{"formula": "α-LiAlO2", "sg": "R-3m", "case": "Si substituting for Al, under -0.75% of biaxial strain in the (0001) plane ({111} on the underlying cubic axes), 1 in 7", "xc": "DFT-PBEsol", "remark": "doubtful: a missing or small moment may come from starting with too little spin, or none", "calculated highest occupied to lowest unoccupied eigenvalue gap [eV]": 0.000}
{"formula": "TlGaPAs", "sg": "Pmm2", "case": "silicon dopant on a gallium site, 25% Si", "xc": "PBE+D3(BJ)", "calculated highest occupied to lowest unoccupied eigenvalue gap [eV]": 0.000}
{"formula": "In4Se3S", "sg": "P3m1", "case": "Cd substituting for In (site 1 of 4), 1 in 16", "xc": "PBE+D3(BJ)", "calculated highest occupied to lowest unoccupied eigenvalue gap [eV]": 0.000}
{"formula": "In5P3Sb2", "sg": "R3m", "case": "Si substituting for Sb (site 2 of 2), 16.7% Si", "xc": "DFT-PBEsol", "calculated highest occupied to lowest unoccupied eigenvalue gap [eV]": 0.000}
{"formula": "Al₆PN₂As₃", "sg": "P31m", "xc": "RPBE", "calculated highest occupied to lowest unoccupied eigenvalue gap [eV]": 0.000}
{"formula": "Li₂MgMn₃O₈", "sg": "R3̄m", "case": "vanadium dopant on a manganese site, 1 in 6", "xc": "hybrid DFT (HSE06)", "calculated highest occupied to lowest unoccupied eigenvalue gap [eV]": 2.094, "total spin moment per cell [μB]": 16, "max. atomic spin moment ms [μB]": 2.713}
{"formula": "copper silver sulfide", "sg": "Cmcm", "case": "nickel dopant on a copper site, 1 in 8", "xc": "DFT (LDA)", "calculated highest occupied to lowest unoccupied eigenvalue gap [eV]": 0.000}
{"formula": "Ga₄Se₃S", "sg": "P3m1", "case": "mercury dopant on a gallium site (site 2 of 8), 12.5% Hg", "xc": "hybrid DFT (HSE06)", "calculated highest occupied to lowest unoccupied eigenvalue gap [eV]": 0.000}
{"formula": "Mo₂STe₃", "sg": "P3m1", "case": "arsenic dopant on a tellurium site (site 3 of 3), 1 in 12", "xc": "DFT (LDA)", "calculated highest occupied to lowest unoccupied eigenvalue gap [eV]": 0.000}
{"formula": "In4Al2P3Sb3", "sg": "P3m1", "case": "neutral P vacancy (site 2 of 3), 36-atom cell", "xc": "LAK", "calculated highest occupied to lowest unoccupied eigenvalue gap [eV]": 0.000}
{"formula": "SiGe3", "sg": "P3m1", "case": "Sb substituting for Ge (site 3 of 9), 1 in 36", "xc": "DFT-PBEsol", "calculated highest occupied to lowest unoccupied eigenvalue gap [eV]": 0.000}
{"formula": "In₄P₂AsSb", "sg": "R3m", "xc": "hybrid DFT (HSE06)", "calculated highest occupied to lowest unoccupied eigenvalue gap [eV]": 0.024}
{"formula": "WMo3S3Se5", "sg": "P3m1", "case": "Cl substituting for S (site 3 of 3), 1 in 9", "xc": "DFT (LDA)", "calculated highest occupied to lowest unoccupied eigenvalue gap [eV]": 0.000}
{"formula": "KSb₂", "sg": "C2/m", "case": "strontium dopant on a potassium site, 16.7% Sr", "xc": "DFT-PBE", "calculated highest occupied to lowest unoccupied eigenvalue gap [eV]": 0.000}
{"formula": "Y₂Sc₄In₂CN₇", "sg": "I4̄2m", "case": "middle pair", "xc": "hybrid DFT (HSE06)", "calculated highest occupied to lowest unoccupied eigenvalue gap [eV]": 0.000}
{"formula": "InGa2As3", "sg": "P3m1", "case": "neutral Ga-on-As antisite (next to 3 Ga and 1 In), 24-atom cell", "xc": "AM05", "calculated highest occupied to lowest unoccupied eigenvalue gap [eV]": 0.000}
{"formula": "In4As3Sb", "sg": "Amm2", "case": "Si substituting for As (site 2 of 2), 16.7% Si", "xc": "r2SCAN+rVV10", "calculated highest occupied to lowest unoccupied eigenvalue gap [eV]": 0.000}
{"formula": "CoTiO3", "sg": "R-3", "case": "Hf substituting for Ti, 1 in 8", "xc": "DFT (r2SCAN)", "calculated highest occupied to lowest unoccupied eigenvalue gap [eV]": 1.050}
{"formula": "RbAgO", "sg": "I4/mmm", "case": "cobalt dopant on a silver site, 1 in 12", "xc": "PBE0", "calculated highest occupied to lowest unoccupied eigenvalue gap [eV]": 2.893, "max. atomic spin moment ms [μB]": 1.956}
{"formula": "Ba₃BAsO₃", "sg": "P6₃/mmc", "case": "neutral boron-on-arsenic antisite, 32-atom cell", "xc": "DFT-PBE", "calculated highest occupied to lowest unoccupied eigenvalue gap [eV]": 0.000}
{"formula": "Ge₃Si₃N₈", "sg": "P6̄", "case": "neutral nitrogen-on-silicon antisite, 28-atom cell", "xc": "DFT (LDA)", "calculated highest occupied to lowest unoccupied eigenvalue gap [eV]": 0.000}
{"formula": "GaBSb2", "sg": "P-4m2", "xc": "DFT-PBE", "calculated highest occupied to lowest unoccupied eigenvalue gap [eV]": 0.000}
{"formula": "β-trisilicon tetranitride", "case": "neutral vacancy on the nitrogen sublattice (site 1 of 2), 28-atom cell", "xc": "hybrid DFT (HSE06)", "calculated highest occupied to lowest unoccupied eigenvalue gap [eV]": 0.000, "max. atomic spin moment ms [μB]": 0.110}
{"formula": "laitakarite (Bi₄Se₃)", "case": "antimony dopant on a bismuth site (6-fold site), 1 in 16", "xc": "HSE03", "calculated highest occupied to lowest unoccupied eigenvalue gap [eV]": 0.141}
{"formula": "PdAsP", "sg": "Cc", "case": "silver dopant on a palladium site, 25% Ag", "xc": "DFT-PBE", "calculated highest occupied to lowest unoccupied eigenvalue gap [eV]": 0.000}
{"formula": "ZnTiO₂Cl₂", "case": "sulfur dopant on a chlorine site (next to 2 Ti) in a sheet, 1 in 8", "xc": "HSE03", "calculated highest occupied to lowest unoccupied eigenvalue gap [eV]": 1.925, "total spin moment per cell [μB]": 1, "max. atomic spin moment ms [μB]": 0.550}
{"formula": "Li₂ZnOSe", "sg": "P4/mmm", "case": "manganese dopant on a lithium site, 1 in 16", "xc": "DFT (r2SCAN)", "remark": "doubtful: the moment doesn't fit the electron count, so bands are partly filled on this k-mesh", "calculated highest occupied to lowest unoccupied eigenvalue gap [eV]": 0.000}
{"formula": "GeSSe", "case": "P substituting for S in a sheet, 1 in 12", "xc": "DFT-PBEsol", "calculated highest occupied to lowest unoccupied eigenvalue gap [eV]": 0.000}
{"formula": "In3GaAl2P6", "sg": "P3m1", "case": "Sn substituting for P (site 4 of 6), 16.7% Sn", "xc": "vdW-DF-C09", "calculated highest occupied to lowest unoccupied eigenvalue gap [eV]": 0.000}
{"formula": "Ti₂NbVO₈", "sg": "P1", "case": "lead dopant on a titanium site (site 2 of 2), 1 in 6", "xc": "hybrid DFT (HSE06)", "calculated highest occupied to lowest unoccupied eigenvalue gap [eV]": 1.446, "total spin moment per cell [μB]": 4, "max. atomic spin moment ms [μB]": 1.294}
{"formula": "Al4BAs5", "sg": "Cm", "case": "Mg substituting for Al (site 3 of 4), 1 in 12", "xc": "DFT-PBEsol", "calculated highest occupied to lowest unoccupied eigenvalue gap [eV]": 0.000}
{"formula": "graphite (carbon)", "sg": "P6₃/mmc", "case": "substitutional phosphorus (site 1 of 2), 1 in 36", "xc": "rev-vdW-DF2", "remark": "doubtful: the moment doesn't fit the electron count, so bands are partly filled on this k-mesh", "calculated highest occupied to lowest unoccupied eigenvalue gap [eV]": 0.000}